| Formula | Symmetry | Case | Functional | Remark | Result |
|---|---|---|---|---|---|
| Mo–Br bond scission of MoBr* to Mo* + Br* over Mo(321) | - | - | harmonic transition-state theory on r²SCAN+rVV10//rev-vdW-DF2 | the same calculation in rev-vdW-DF2 missed its lab check on barriers; no saddle, as the path falls straight to the products | 200 °C forward rate constant, log10(k/s⁻¹) 11.2; 300 °C forward rate constant, log10(k/s⁻¹) 11.4; 400 °C forward rate constant, log10(k/s⁻¹) 11.5; log10 of the reverse rate coefficient in s⁻¹ per surface site at 300 °C, for unit coverages of the reacting species 11.3 |
| bimolecular gas-phase abstraction step O + SiH(CH3)3 → SiH(CH2)(CH3)2 + OH | - | - | ωB97X-D3(BJ) | - | triplet-path activation entropy from the free reactants (298 K, 1 bar) -109.5 J/(mol K); ΔZPE‡ relative to separated reactants (triplet path) -15.7 kJ/mol |
| diamond cubic Si | Fd-3m, #227 | point defect Y(i), charge +2, spin 1/2, about C3v symmetry, nucleus: Y with 10 Si at 2.55 to 2.87 Å, part of the defect and with the most spin | HSE06 hybrid DFT | - | atomic spin population (Voronoi partitioning) 0.194 electrons; net s-electron spin within the atom's projector augmented-wave sphere 0.003 electrons; PAW-sphere p spin population of the atom 0.013 electrons; d contribution to the site's PAW-sphere spin magnetisation 0.179 electrons; f-projected spin magnetization within the atom's PAW sphere 0.001 electrons |
| Zn/Si co-substituted wurtzite AlN with cation-site fractions of 16.7% Zn and 16.7% Si | - | (0001) film at -1% biaxial strain, one quasi-random Al32Zn8Si8N48 cell | DFT (PBEsol) | the same calculation in r2SCAN+rVV10 missed its lab check | electromechanical coupling coefficient k_t² 3.3 % |
| Li4La3Ge4 | Immm, #71 | r2SCAN structure, axes a < b < c | r2SCAN meta-GGA | - | Sharvin conductance per unit area through the (111) plane 0.245 ×10¹⁵ S/m² |
| orthorhombic Pca21 HfO2 in which Ce occupies 12.5% of the cation sites as a cluster of neighbouring dopants | - | stress-free, Hf28Ce4O64 cell, lowest unconstrained path found for polarization reversal in 32 formula units | DFT (PBEsol) | not checked against measurements; its saddle is one of uniform reversal | energy barrier to polarisation reversal, ΔEb 49.2 meV per formula unit |
| HfZrO4 | Pc | C on O's site, polar orthorhombic phase, Hf and Zr in alternate (001) planes, charge -2, at a 4-fold site of O, C1 symmetry, local vibrational mode: the only one | RPBE at r²SCAN's lattice | its lab check passed, but had no case like this | ω_harm 842 cm⁻¹ |
| dried amorphous SiO2, with strained, exposed Si and 1.4 free OH per nm² | - | reaction Hf(NEtMe)4 → Hf(NEtMe)3* + NEtMe* (with further changes of bonds, opening one of the surface's Si-O bonds; Hf(NEtMe)4 = tetrakis(ethylmethylamido)hafnium), 1.45 nm² cell, gas at 10 Pa | transition-state theory on r²SCAN+rVV10 | this method missed its lab check on sticking probabilities; a higher saddle may lie on the way; an upper limit; no saddle was found; one patch of a glass that a learned potential made; the slab has a lower form | log10 of the probability of reaction per gas-surface collision at 250 °C 0.0 |
| one Re atom on free-standing monolayer h-BN with a six-atom hole (one ring) | - | - | HSE06+rVV10 on r²SCAN+rVV10 geometries | the same calculation in r2SCAN+rVV10 missed its lab check | energy at the most stable site relative to an adatom on the pristine sheet -5.96 eV |
| 180° domain wall on (010) in ferroelectric orthorhombic Pca2_1 HfO2 with Nb substituted for Hf at the wall | - | with the tetragonal pattern reversed and the polar layers in register, which is locally Pbca, charge +1, defect at (0, 0, 0) of the non-polar parent's cell, one defect per 53 Å² of wall, wall moving with oxygen crossing the cation plane | r²SCAN on r²SCAN+rVV10 geometries | not checked against measurements; uncorrected for its images' field, which can attract the wall | Eb (wall step through the defect, easier direction) 0.847 eV; energy barrier for the domain wall to step through the defect in the harder direction 0.851 eV; maximum cumulative energy rise as the domain wall passes the defect, easier direction 1.000 eV; largest overall uphill energy for the domain wall to get past the defect, harder of the two directions 1.000 eV |
| SiC adsorbed on the Al/Ni-terminated NiAl(110) surface | - | - | rev-vdW-DF2 | this method missed its lab check | formation energy taking CH4(g), SiH4(g) and H2(g) as reference states 2.09 eV |
| dissociative electron attachment to gas-phase Si(O)HBr yielding Si(O)H⁻ + Br | - | - | ωB97M-V//ωB97X-D3(BJ) | not checked against measurements | thermochemical reaction threshold ΔE(0 K) 1.66 eV |
| bare Cu(111) | - | reaction Hf(NEtMe)4 → C12H31HfN4* + H* (by C-H scission; Hf(NEtMe)4 = tetrakis(ethylmethylamido)hafnium) at a full inhibitor layer of acetic acid (bound by AcOH → C2H3O2* + ½ H2; 6.7 per nm²), less one molecule per cell,, 1.48 nm² cell | r²SCAN+rVV10 | not checked against measurements; an unconfirmed saddle; the inhibitors move aside, over an unknown barrier | energy of the transition state with respect to the separated reactants 0.60 eV; activation barrier from the adsorbed state 1.39 eV; ΔE‡ shift of the TS level by the inhibitor (inhibited − uninhibited, best site on each) 1.93 eV |
| α-Si3N4 | P31c, #159 | point defect Mn(Si), on the 6c site with 4 N neighbours at a mean 1.74 Å | r2SCAN meta-GGA | - | number of unpaired electrons in the +1 charge state 2; number of unpaired electrons in the 0 charge state 3; number of unpaired electrons in the -1 charge state 4; number of unpaired electrons in the -2 charge state 5; Mn local moment for q = +1 (PAW sphere) 1.93 μB; Mn local moment for q = 0 (PAW sphere) 2.79 μB |
| pristine TiN(100) after an uptake of 5.6 F atoms nm⁻² | - | recoil ejection of F from the surface, kick along the outward normal to the F atom, which has 1 F-Ti bond to the surface and is outermost, 0.71 nm² cell at 0 K | PBEsol on r²SCAN geometries | not checked against measurements | rigid dissociation energy for loss of neutral F (no atoms relaxed) 6.20 eV |
| Cu2O(100) with a bridging OH density of 5.6 nm⁻², as a model of the native oxide on Cu | - | reaction Ru(EtCp)(NC4H4) → C11H12NRu* + H* (by C-H scission; Ru(EtCp)(NC4H4) = (ethylcyclopentadienyl)(pyrrolyl)ruthenium), 1.43 nm² cell, gas at 10 Pa | transition-state theory on HSE06-D3(BJ)//r²SCAN+rVV10 | r2SCAN+rVV10 missed its lab check on sticking probabilities; a by-product's leaving isn't counted; the product can fall back, so it assumes a further step that takes 1 s; with estimated vibrations | log10 of net reaction events per site per second at 150 °C, disregarding competing reactions -9.8; log10 of net reaction events per site per second at 250 °C, disregarding competing reactions -10.4; log10 of net reaction events per site per second at 350 °C, disregarding competing reactions -11.0; log10 of net reaction events per site per second at 450 °C, disregarding competing reactions -11.5 |
| amorphous InGaO_x (In/Ga = 1/2) | - | Ga atom (bonded to 4 O at 1.81 to 1.86 Å), defect-free, quenched sample 1 | r²SCAN with semicore states | such values missed their lab check; a learned potential made the glass | ⁷¹Ga QCC (C_Q) 12.2 MHz |
| polar orthorhombic ZrO2 (space group Pca2_1) with 12.5% of the cations replaced by Gd and 12.5% by Ta | - | stress-free, one quasi-random Zr24Gd4Ta4O64 cell, uniform polarization reversal through the tetragonal structure | HSE06 on r²SCAN+rVV10 geometries | not checked against measurements | energy barrier to polarisation reversal, ΔEb 23.1 meV per formula unit |
| a-InGaZnO4 | - | O atom (bonded to 1 In, 1 Ga and 2 Zn; 3.83 Å from the defect) at interstitial H (charge -1; as H on metal; nearest metals Ga at 1.8 Å, In at 2.0 Å, Zn at 2.3 Å, Ga at 2.9 Å and In at 3.2 Å) | LAK on r²SCAN geometries | such values missed their lab check; a learned potential made the glass; usually not the lowest form at this charge; includes a lasting rearrangement of the glass | ¹⁷O quadrupolar coupling constant C_Q -1.03 MHz |
| Si vacancy on Si-terminated A15 Mo3Si(111) | - | ideal cut, lowest-energy termination | DFT (PBEsol) | the same calculation in r2SCAN missed its lab check on pure metals' adatoms; may not be converged with the cell's size; this ideal face wouldn't be stable in equilibrium | migration barrier 2.28 eV; activation energy Q for diffusion, formation plus migration, at exact stoichiometry and 300 °C 3.55 eV |
| amorphous 4:2:3 indium-gallium-zinc oxide | - | O atom (bonded to 1 In, 1 Ga and 1 Zn; 2.91 Å from the defect) at an O vacancy (charge 0; the missing O was bonded to 3 In; nearest metals In at 1.6 Å, In at 2.0 Å, In at 2.2 Å, Ga at 3.0 Å and Zn at 3.2 Å) | LAK on r²SCAN geometries | such values missed their lab check; a learned potential made the glass; the sign means little, as η is near 1 | ¹⁷O quadrupolar coupling constant C_Q -4.79 MHz |
| fluorinated β-Ga2O3(010) with 11.6 F/nm² | - | reaction Ga* + 3 F* + 3 Sn(acac)2(g) → Ga vacancy + Ga(acac)3(g) + 3 SnF(acac)(g) at a top Ga atom (originally bonded to 3 F and 2 O), 1.37 nm² cell | rev-vdW-DF2//r²SCAN+rVV10 | r2SCAN+rVV10 missed its lab check on which materials etch; the surface is metastable, as it has a lower form | energy of the overall reaction per atom removed 2.30 eV |
| Σ15 (5-12)[11-2] symmetric tilt grain boundary in fluorite CoSi2 | - | - | DFT (PBEsol) | not checked against measurements; may include another fault beside the boundary; a lower structure may exist | separation energy 2.98 J m-2 |
| CHCC adsorbed on Ir(211) | - | - | RPBE//rev-vdW-DF2 | the same calculation in rev-vdW-DF2 missed its lab check | formation energy (reference species: CH4(g), H2(g)) 4.45 eV |
| polar Pca2₁ ZrO2 containing Sc on 6.25% of cation sites together with compensating O-site vacancies on 1.56% of O sites | - | (111) film at 0% biaxial strain, one quasi-random Zr30Sc2O63 cell | r²SCAN+rVV10 | - | average Bader charge of Sc 2.12 e; average Bader charge of Zr 2.69 e; average Bader charge of O -1.35 e |
| P(OMe)3 adsorbed on hydroxylated α-Al2O3(0001), with 15.3 bridging OH per nm² | - | coverage 0.73 per nm², intact | r²SCAN+rVV10 | not checked against measurements | adsorption energy, negative when adsorption is favourable -0.82 eV |
| a vacancy of N at the 180° domain wall on (10-10) in wurtzite AlN | - | the zigzag inversion boundary IDB*, at -2% biaxial strain across the polar axis, charge +1, one defect per 92 Å² of wall | HSE06 on r²SCAN+rVV10 geometries | not checked against measurements; uncorrected for its images' field, which can attract the wall | binding energy of the defect to the domain wall, positive for attraction 0.257 eV; absolute energy difference between the two domains 0.000 eV |
| a single Cu adatom on one layer of pseudomorphic Ni on Ru(0001) | - | - | transition-state theory on r²SCAN+rVV10 with PBEsol's prefactor | not checked against measurements; the added element's arrangement is assumed; only a scale, as the barrier is under 3 kT | site-to-site jump frequency per path along the easiest direction at 100 °C 1.6e+11 s⁻¹; site-to-site jump frequency per path along the easiest direction at 250 °C 3.4e+11 s⁻¹; site-to-site jump frequency per path along the easiest direction at 400 °C 5e+11 s⁻¹ |
| gaseous AlCl2⁻ | - | anion of: aluminium dichloride | ωB97M-V//ωB97X-D3(BJ) | - | spin multiplicity of the lowest electronic state 1 |
| the gas-phase reaction Ru(acac)3 + NH3 → Ru(NH2)(acac)2 + Hacac | - | acac: acetylacetonato | PBE0-D3(BJ) | - | magnitude of the imaginary vibrational frequency at the first-order saddle point 748 cm⁻¹; dTS(N-H), breaking bond 1.539 angstrom; dTS(Ru-O), breaking bond 2.166 angstrom; forming O-H bond length in the transition state 1.089 angstrom; forming Ru-N bond length in the transition state 1.982 angstrom |
| all-amorphous HfO2-on-InGaZn4O7 stack | - | O atom (bonded to 1 Zn at 1.95 Å and 2 Hf at 2.05 to 2.16 Å; 4.1 Å from the defect's centre; at the interface) at an O vacancy with added 2 H (charge +4; 1.2 Å into the amorphous InGaZn4O7 from the interface) in a stack | PBEsol ΔSCF on HSE06 geometries | atoms' shifts narrowly missed their lab check; one small model of the interface; includes a wider rearrangement of the stack; the passivant doesn't stay bonded at the defect | O 1s CLS vs. the same atom with the defect absent 0.49 eV; initial-state contribution to the O 1s core-level shift relative to the same atom without the defect 0.47 eV; O 1s chemical shift due to final-state effects, relative to the same atom in the defect-free system 0.02 eV |
| gaseous SnMe(OH) | - | name: hydroxo(methyl)tin | r²SCAN-D4//ωB97X-D3(BJ) | not checked against measurements | vertical IE 8.31 eV; ionization energy (adiabatic) 8.07 eV; vertical electron affinity (VEA) 0.57 eV; EA_adiab 0.71 eV; anion vertical electron detachment energy (VEDE) 0.77 eV |